Computed values

| formula | system | method | remark | result |
|---|---|---|---|---|
| α-cristobalite SiO2(101) terminated by 4.9 non-geminal single silanol groups per nm² | reaction O-ZnCl* + H → O-Zn* + HCl (ligand's removal by a hydrogen atom; following O-H* + ZnCl2 → O-ZnCl* + HCl; the grafted Zn is bonded to one O and one OH of the surface), 1.63 nm² cell | RPBE//r2SCAN+rVV10 | not checked against measurements | surface reaction barrier from the adsorbed reactant, E_act 0.24 eV; ΔETS with reactants at infinite separation as reference 0.26 eV; barrier for the back reaction of the adsorbed products 0.61 eV; maximum uphill energy along the full pathway through desorption, from any state to any later one 0.26 eV |
| GaN | pair made of an As atom occupying a N lattice site and a Ca atom occupying a Ga lattice site (As_N–Ca_Ga), charge +2, spin 1/2, about C1 symmetry, nucleus: Ga with 3 N at 1.91 to 1.93 Å and 1 As at 2.36 Å, 2.36 Å from the atom with the most spin | PBEsol on HSE06 geometries | - | e²qQ/h for ⁶⁹Ga 23.3 MHz; integrated spin magnetization in the atom's Voronoi volume 0.030 electrons |
| parallel bilayer of CdI2-type ZnBr2 on HfSe2 with its upper layer shifted 7/12 of the cell's long diagonal from AbC CaB stacking | sites lettered from the bottom, anions in capitals, strained to a common lattice, AbC AbC is at 1/3 | r2SCAN+rVV10 | not checked against measurements | E_rel (reference: AbC AbC stacking) 13.57 meV per unit cell; spacing of the atomic planes bounding the van der Waals gap 3.330 Å; electrostatic potential offset between vacuum plateaus (top minus bottom) 58.9 mV |
| gaseous Mo(CH3CH2O)Cl3 | - | r2SCAN-D4//ωB97X-D3(BJ) | the singlet is spin-contaminated, so the true gap may be twice this | ES − ET 41.0 kJ mol⁻¹ |